- (100) Sc2Ir5SiB2 surface (space group P4/mbm), top layer B, then Ir: r²SCAN work function Φ 5.17 eV
- strontium hafnium antimonide (SrHfSb2) (space group R-3m), (10-11) surface, top layer Sr, then Sb: r2SCAN+rVV10 work function Φ 2.23 eV
- Ba5Si3 (space group P4/ncc), (112) surface, ending in Ba over Ba and Ba: r²SCAN work function Φ 1.94 eV
- barium bismuth antimonide (Ba2BiSb2) (space group Immm), (110) surface, top layer Bi, then Sb: r2SCAN+rVV10 work function Φ 4.01 eV
- (0001) C14 MgCo2 surface (space group P6_3/mmc), top layer Mg, then 3 Co: r²SCAN work function Φ 3.19 eV
- Y3Pd5 (space group Cmcm), (110) surface, ending in Pd over Pd and 2 Y: r²SCAN work function Φ 3.55 eV
- zirconium silicide (Zr10Si7) (space group P-31m), (10-11) surface, top layer Zr, then Si: r²SCAN work function Φ 3.45 eV
- MnGa4 intermetallic (space group Im-3m), (110) surface, top layer a half layer of Ga, then MnGa2: r²SCAN work function Φ 3.90 eV
- (001) β-molybdenum monoboride surface (space group Cmcm), top layer MoB, then MoB: r²SCAN work function Φ 4.25 eV
- NiPt2 intermetallic (space group I4/mmm), (101) surface, top layer Pt, then Pt: r²SCAN work function Φ 5.12 eV
- iron silicide (Fe5Si) (space group P-3m1), (01-12) surface, top layer Fe5Si, then Fe5Si: r²SCAN work function Φ 4.75 eV
- Li13Sn5 intermetallic (space group P-3m1), (10-11) surface, top layer Li, then Li, Li, Li, Sn, Li, Li and Sn: r²SCAN work function Φ 2.79 eV
- palladium boride (Pd5B2) (space group C2/c), (110) surface, top layer PdB, then Pd: r²SCAN work function Φ 4.69 eV
- Mg5In3 intermetallic (space group Fmmm), (001) surface, top layer a half layer of MgIn, then 2 Mg: r²SCAN work function Φ 3.69 eV
- Ca6Ag16N (space group Im-3m), (100) surface, ending in Ca4Ag4N over 4 Ag: r²SCAN work function Φ 3.10 eV
- platinum phosphide (Pt5P2) (space group C2/c), (110) surface, top layer P, then Pt: r²SCAN work function Φ 5.27 eV